We ran rev-vdW-DF2 on CH3CHOH adsorbed on Mo(110) precovered with 1.1 PhMe per nm² (1.75 nm² cell) and found that its intra-adsorbate O–H bond length is 0.98 Å.